Calculated properties

Task: estimate the HSE result for CdAl$_4$P$_4$S [R3m].
Answer: calculated smallest direct gap 3.277 eV

Q: What does WC give for Ge$_2$OF$_2$ [P4$_2$/nmc]?
A: The calculated smallest direct gap is 2.716 eV.